{"formula": "Cr3Si-type Mo3Al", "case": "Zr substituting for Al (Zr_Al), 1 in 8", "xc": "r2SCAN", "lattice constant a [Å]": 4.979, "mean dopant-site bond length (CN = 12) [Å]": 2.840, "volumetric strain based on volume per atom [%]": 1.801}
{"formula": "gamma′-Ni3Al", "sg": "No. 221", "case": "As substituting for Al (As_Al), 1 in 8", "xc": "r2SCAN", "lattice constant a [Å]": 3.528, "mean dopant-site bond length (CN = 12) [Å]": 2.498, "volumetric strain based on volume per atom [%]": 0.197}
{"formula": "CaGa2SiN4", "sg": "No. 121", "xc": "HSE06", "lattice constant a [Å]": 4.894, "lattice constant c [Å]": 7.809, "density ρ [g/cm3]": 4.681, "mean nearest-neighbour distance [Å]": 1.873, "shortest interatomic distance d_min [Å]": 1.742}
{"formula": "CoNi2InSb", "sg": "No. 187", "case": "Sn substituting for In (Sn_In), 1 in 6", "xc": "PBEsol", "lattice constant a [Å]": 4.124, "lattice constant c [Å]": 5.116, "mean dopant-site bond length (CN = 8) [Å]": 2.648, "volumetric strain based on volume per atom [%]": -0.091}
{"formula": "Pt2NiZn", "sg": "No. 139", "case": "Ir substituting for Pt (Ir_Pt), 1 in 16", "xc": "r2SCAN", "lattice constant a [Å]": 3.929, "lattice constant c [Å]": 7.076, "mean dopant-site bond length (CN = 12) [Å]": 2.672, "volumetric strain based on volume per atom [%]": -0.103}
{"formula": "tetradymite-type Bi2Te2Se", "case": "Sc substituting for Bi (Sc_Bi), 1 in 14", "xc": "r2SCAN+rVV10", "lattice constant a [Å]": 4.288, "lattice constant c [Å]": 30.92, "mean dopant-site bond length (CN = 6) [Å]": 2.868, "volumetric strain based on volume per atom [%]": -0.956}
{"formula": "V4AlSe8", "sg": "F-43m", "case": "Sn substituting for V, 1 in 8", "xc": "r2SCAN", "remark": "doubtful: the cells may be in different spin or electronic states, so their differences needn't come from the stated change", "lattice constant a [Å]": 10.45, "volumetric strain based on volume per atom [%]": 7.269}
{"formula": "ZrRuI6", "sg": "No. 157", "case": "Y substituting for Zr (Y_Zr), 1 in 6", "xc": "r2SCAN+D3(BJ)", "lattice constant a [Å]": 7.191, "lattice constant c [Å]": 6.561, "mean dopant-site bond length (CN = 7) [Å]": 3.054, "volumetric strain based on volume per atom [%]": 0.849}
{"formula": "CuBC4N4", "sg": "No. 215", "case": "Hg substituting for B (Hg_B), 1 in 4", "xc": "PBEsol", "lattice constant a [Å]": 5.526, "mean dopant-site bond length (CN = 4) [Å]": 2.141, "volumetric strain based on volume per atom [%]": 9.003}
{"formula": "AlN", "sg": "No. 216", "case": "Hf substituting for Al (Hf_Al), 12.5% Hf", "xc": "r2SCAN", "lattice constant a [Å]": 4.449, "mean dopant-site bond length (CN = 4) [Å]": 2.035, "volumetric strain based on volume per atom [%]": 5.516}
{"formula": "Au3Ag3Ga", "sg": "No. 176", "xc": "r2SCAN", "lattice constant a [Å]": 7.635, "lattice constant c [Å]": 4.762}
{"formula": "palmierite-type Ba3Nb2O8", "case": "H substituting for O (H_O) (2-fold site), 1 in 16", "xc": "r2SCAN", "lattice constant a [Å]": 6.072, "lattice constant c [Å]": 21.31, "average distance from the dopant site to its nearest neighbor [Å]": 1.842, "volumetric strain based on volume per atom [%]": 0.106}